Simulation summary

KCO2 [Pbam], +1.5% shear strain between [010] and [001] | hybrid DFT (HSE06) | calculated minimum direct band gap 4.471 eV